Computed values

compound; symmetry; case; theory; remark; result
TiN; Fm-3m, no. 225; random substitution of nitrogen by chlorine, mean over directions with stationary atoms, defect-to-lattice-site ratio 2.9:100, or 6% of the nitrogen positions; PBEsol + Kubo-Greenwood; not checked against measurements; "residual (zero-temperature) resistivity 30.2 μΩ cm; residual electrical resistivity normalized by defect concentration 10 μΩ cm per % of sites"
HfO₂ with the monoclinic P21/c structure and 6.25% cationic substitution by Ce; -; epitaxial constraint: polar phase (001), biaxial strain -2%, orientation of lowest energy for this phase, 1 SQS, Hf₃₀Ce₂O₆₄; DFT-PBEsol; not checked against measurements; "mean strain-clamped static permittivity, electronic plus ionic 18.3; ε_⊥ at constant strain (long axis ∥ film normal, twofold axis in the film plane) 15.9; mean high-frequency relative permittivity 5.14; lowest eigenvalue of the clamped static dielectric tensor 15.5; middle principal static relative permittivity at fixed strain 19.1; highest principal component of the static clamped-strain permittivity 20.4"